First-principles data

When CO on the bare (010) surface of orthorhombic NiSi (Pnma, b the shortest lattice parameter) (molecular adsorption, coverage 0.89 nm⁻²) is calculated with rev-vdW-DF2 (remark: not checked against measurements; the thin slab distorts; the surface is metastable, as it has a lower form), the adsorption energy (negative if bound) is -1.24 eV.
When the gas-phase reaction GaH2Ph → GaH2 + Ph is calculated with a collision-limit estimate on CCSD(T)//PBE0-D3(BJ) (remark: not checked against measurements), the log10 of an upper bound on the high-pressure rate constant in s⁻¹ (200 °C) is -22.4, the log10 of an upper bound on the high-pressure rate constant in s⁻¹ (300 °C) is -15.3 and the log10 of an upper bound on the high-pressure rate constant in s⁻¹ (400 °C) is -10.3.
When an M-phase (P21/c) Hf₀.₅Zr₀.₅O₂ (1̄11) film with 6 layers of metal ions and vacuum on both sides (alternately stacked hafnium and zirconium planes, uncoated) is calculated with r²SCAN+rVV10 (remark: not checked against measurements), the mean cation Bader charge in cation layer 1 (counted from the surface, mean of both faces) is 2.63 e, the mean cation Bader charge in cation layer 2 (counted from the surface, mean of both faces) is 2.67 e and the mean cation Bader charge in cation layer 3 (counted from the surface, mean of both faces) is 2.67 e.
When substitutional sulfur neighboring carbon at an interstitial site in c-Si (charge +1, spin 1/2, about Cs symmetry, nucleus: Si with 1 C at 1.89 Å and 3 Si at 2.34 to 2.43 Å, 1.89 Å from the atom with the most spin) is calculated with r²SCAN on HSE06 geometries, the net spin on the atom (in its Voronoi cell) is 0.009 electrons.
We ran rev-vdW-DF2 on Al(N(CH3)2)Cp adsorbed on Al-terminated γ-TiAl(110) and found that its net Bader charge on the adsorbate is -0.74 e, its work function change on adsorption (one adsorbate per 1.37 nm²) is -0.57 eV and its highest harmonic wavenumber of the adsorbate is 3137 cm-1.
When the reaction CH3C(O)CHC(CH2)O* + O* → CH2C(O)CHC(CH2)O* + OH* on Ni(111) is calculated with RPBE//rev-vdW-DF2 (remark: not checked against measurements), the reaction energy (each species adsorbed separately) is 0.43 eV.
We ran r2SCAN on an O atom (bonded to 2 In and 1 Zn; 2.98 Å from the defect) at interstitial H (charge +1; as a hydroxyl; nearest metals Zn at 2.4 Å, Zn at 2.4 Å, In at 2.7 Å, In at 2.7 Å and In at 2.7 Å) in amorphous InGaZnO4 of low density (5.24 g/cm³) (remark: not checked against measurements; a learned potential made the glass; without the cell's charged background, about 0.2 eV higher per unit of positive charge; with the core hole its sign may differ) and found that its initial-state O 1s binding-energy shift (relative to its element's mean in the defect-free film) is -0.49 eV and its initial-state O 1s binding-energy shift (relative to the same atom without the defect) is -0.16 eV.
We ran ωB97X-D3(BJ) on gaseous TiCl2(NH2)⁺ (singlet, cation of: amidodichlorotitanium) and found that its zero-point energy is 0.777 eV, its lowest harmonic wavenumber is 82 cm-1 and its highest harmonic wavenumber is 3581 cm-1.
We ran HSE06 ΔSCF on r²SCAN+rVV10 geometries on a C atom (in C3H7Cl2Si; bonded to 2 H and 2 C) of the adsorbed product of the step O-H* + Si(nPr)Cl3 → O-Si(nPr)Cl2* + HCl on α-cristobalite SiO2(101) with 4.9 single silanols per nm² (coverage 0.61 per nm²) (remark: not checked against measurements; the product may have lower forms) and found that its core-level C 1s binding-energy shift (relative to C bonded to 2 H and 2 C in gaseous Si(nPr)Cl3) is -0.60 eV.
When a single W adatom on Al-substituted Cu(100) (Al in 1/4 of the top layer) is calculated with PBEsol (remark: not checked against measurements; the adatom is metastable, as it's lower once it enters or rearranges the surface; functionals disagree on its spin; the added element's arrangement is assumed), the hopping diffusion barrier in the easiest direction is 0.973 eV.
We ran r²SCAN+rVV10 on H at the coincidence interface of Ru(0001) with two sheets of graphene (one solute atom per 0.82 nm², matched at 13:16 surface cells, rotated by 13.9°, graphene strained by -1% and -1%) (remark: not checked against measurements; an idealized interface, with no sites tried inside the graphene) and found that its free-surface segregation energy from an interstitial site in bulk Ru (negative if bound) (solute on the Ru fracture surface) is -0.97 eV.
When the Σ43 (761)[-111] symmetric tilt grain boundary in bcc Ta is calculated with PBEsol (remark: not checked against measurements; may depend on the cell's size), the work of separation is 4.50 J/m².
We ran r2SCAN on substitutional calcium on the germanium site in GeSi₃ (P4̄m2) (ordered alloy) (remark: this charge state isn't settled; may be far off, from a poor partition) and found that its Bader charge of the Ca atom (defect charge +1) is 1.38 e, its Bader charge of the Ca atom (defect charge -1) is 1.36 e and its Bader charge of the Ca atom (defect charge -2) is 1.35 e.
We ran rev-vdW-DF2 on the dissociation of adsorbed CH₂CH into adsorbed C₂H₂ and H on Ir(111) (remark: this method missed its lab check) and found that its activation barrier from the adsorbed reactant is 0.32 eV.
We ran r2SCAN on wurtzite-type GaN with ytterbium substituted on 33.3% of the cation sites (zero stress, one Ga₃₂Yb₁₆N₄₈ special quasirandom structure (SQS), single-domain) (remark: not checked against measurements) and found that its elastic constant C11 is 252 GPa, its elastic constant C12 is 129 GPa, its elastic constant C13 is 118 GPa, its elastic constant C33 is 219 GPa and its elastic constant C44 is 69 GPa.
When the cleavage of adsorbed SiHF into adsorbed SiF and one H adatom on the Si-terminated (021) face of TiSi₂ in the C49 structure (lattice constants ordered a < c < b) is calculated with optB88-vdW//rev-vdW-DF2 (remark: the same calculation in rev-vdW-DF2 missed its lab check), the activation barrier from the adsorbed reactant is 0.36 eV.
We ran ωB97X-D3(BJ) on gaseous P4⁻ (doublet, anion of: tetraphosphorus) and found that its zero-point energy is 0.164 eV.
When the gas-phase electron-impact dissociative ionization e + Pt(CO)₃(PH₃) → Pt(CO)₂(PH₃)⁺ + CO + 2e is calculated with r²SCAN-D4//ωB97X-D3(BJ) (remark: not checked against measurements), the thermochemical threshold energy at 0 K is 8.72 eV.
When B substituting for Si at the coincidence interface of tetragonal MoSi2(110) with β-Si3N4(0001) (1 solute per 0.53 nm², 3:1 surface unit cell match, twist angle 29.9°, Si₃N₄ strain 3.1% and 2.8%) is calculated with r2SCAN (remark: this method missed its lab check; an idealized interface, with no sites tried inside the Si3N4; may not be fully relaxed; the fracture surfaces are metastable), the Rice-Wang change in the work of separation per solute atom (negative if embrittling) (solute on the MoSi2 fracture surface) is 0.35 eV and the change in the work of separation per area (solute on the MoSi2 fracture surface) is 0.11 J/m².
We ran r²SCAN+rVV10//rev-vdW-DF2 on HCN* → CH* + N* on Rh(111) precovered with 2.0 CN/nm² (simulation cell of 1.01 nm² in the surface plane) (remark: the same calculation in rev-vdW-DF2 missed its lab check on clean surfaces' barriers; the slab's lower magnetic state isn't used) and found that its activation barrier from the adsorbed reactant is 0.87 eV, its reverse activation barrier from the separately adsorbed products is 1.69 eV and its energy of the transition state less that on the clean surface, both relative to the gas is 0.08 eV.
We ran LC-ωPBE-D3(BJ)/SMD//B3LYP-D4 on the breaking of the silicon-silicon bond in Si(SiH₃)₂(OH)-SiH₃ (a molecular model of silicon) by the F⁻ ion in water (4 additional explicit water molecules, 1 M etchant, associative pathway, not the lowest path found) (remark: this method missed its lab check) and found that its Gibbs energy barrier at 25 °C (largest rise from the reactants or any minimum reached first) is 85.8 kJ/mol.
We ran RPBE//rev-vdW-DF2 on the reaction CH2N* → HCN* + H* on Si-terminated NiSi2(111) (remark: not checked against measurements) and found that its reaction energy (each species adsorbed separately) is 0.60 eV.
When (001)-oriented polar orthorhombic Hf₀.₅Zr₀.₅O₂ (space group Pca2_1) between short-circuited (110)-oriented tungsten electrodes (8 cation planes thick, ordered alloy, bcc W strained to fit the film, abrupt single-domain model, polarization counted from cubic fluorite, with 1/2 O removed for each outermost cation at its top interface, at the top electrode) is calculated with PBEsol with a finer k-mesh on r²SCAN+rVV10 geometries (remark: the same calculation in r2SCAN+rVV10 missed its lab check; includes any change in the interface's bonding), the change in the electron barrier on polarization switching (pointing away from the electrode minus toward it) is 0.50 eV.
When the unimolecular decomposition of PdOCl(g) to PdO(g) and Cl(g) is calculated with ωB97M-V//ωB97X-D3(BJ) (remark: not checked against measurements), the bond dissociation energy at 0 K is 2.86 eV.
When the (3 5 4) facet of Al (Fm3̄m) (vicinal to (111), no surface reconstruction) is calculated with r²SCAN+rVV10 on rescaled PBEsol geometries (remark: not checked against measurements), the surface energy is 1.2 J/m². Measurements on Al (fcc, Fm-3m) find a mean surface energy of 1.085 J/m² (polycrystal).
When Y-doped layered hexagonal Al₀.₇₅Sc₀.₂₅N (16.7% of cation sites, layers held flat) (in-plane lattice fixed to that of wurtzite (0001) at -2% biaxial strain, one Al₂₈Sc₁₂Y₈N₄₈ special quasirandom structure) is calculated with LDA (remark: not checked against measurements), the lattice constant a is 3.268 Å and the lattice constant c is 4.571 Å.
When an O atom (bonded to 1 In, 1 Ga and 1 Zn at 1.90 to 2.07 Å) in a-InGaZnO (In:Ga:Zn = 2:1:1) (pristine, quenched model 4) is calculated with HSE06 on r²SCAN geometries (remark: such values missed their lab check; a learned potential made the glass), the quadrupole coupling C_Q of ¹⁷O is 6.24 MHz.
We ran r2SCAN on substitutional zirconium on the yttrium site in YAl₃N₄ (Cm) (ordered alloy) and found that its Bader charge of the Zr atom (defect charge +1) is 2.25 e.
We ran LAK on r²SCAN geometries on a Ga atom (bonded to 5 O; to 4 O without the defect; 3.70 Å from the defect) at an O vacancy holding one H (charge -1; as H on metal; the missing O was bonded to 3 Ga; nearest metals Ga at 1.3 Å, Ga at 1.8 Å, Ga at 2.5 Å, Ga at 3.0 Å and Ga at 3.1 Å) in amorphous form of Ga₂O₃ (remark: such values missed their lab check; a learned potential made the glass; metals trap two of the electrons, and in HSE06 such forms are almost never as stable as charge +1; the sign means little, as η is near 1) and found that its quadrupole coupling C_Q of ⁷¹Ga is -11.5 MHz.
When Ge (Fd-3m) doped with 1.56 at.% substitutional Sb (6.8×10²⁰ cm⁻³) (regularly spaced neutral dopants, constrained to the pristine r2SCAN cell, no SO coupling, CBM assigned to the L point) is calculated with HSE06 on r²SCAN geometries (remark: not checked against measurements; the sampled k-points may miss some valleys), the Fermi level above the conduction band edge (undoped host with as many electrons in jellium) is 0.406 eV.
When the reaction Ru(tmm)(CO)3 → Ru(tmm)(CO)2* + CO (Ru(tmm)(CO)3 = tricarbonyl(trimethylenemethane)ruthenium) at a full inhibitor layer of acetic acid (bound by AcOH + OH* → C2H3O2* + H2O; 6.7 per nm²), less one molecule per cell, on a-HfO₂ (6.7 OH/nm²) (lateral cell area: 1.19 nm²) is calculated with rev-vdW-DF2//r²SCAN+rVV10 (remark: not checked against measurements; a surface atom is drawn up, over an unknown barrier; from a constrained structure, not a true saddle; one patch of a glass that a learned potential made), the transition-state energy (relative to the separated reactants) is 4.25 eV, the activation barrier (from the adsorbed state) is 4.73 eV and the shift of the transition-state energy by the inhibitor (inhibited less uninhibited surface, each at its best site) is 3.36 eV.
We ran RPBE//r²SCAN+rVV10 on the reaction O-H* + Hf(NMe2)4 → O-Hf(NMe2)3* + HNMe2 (first ligand exchange) on 4H-SiC(0001), with one OH on each top Si atom (0.98 nm² slab cell) (remark: r2SCAN+rVV10 missed its lab check on barriers; a barrierless path may exist; a lower path may exist; on the hexagonally stacked one of this polytype's two terraces; other bonds change too) and found that its reverse barrier (from the adsorbed products) is 0.52 eV.